Q: What does GGA-PBEsol give for the (100) surface of TaVP2 (Imm2) (4.8 Å film)?
A: The work function is 4.69 eV.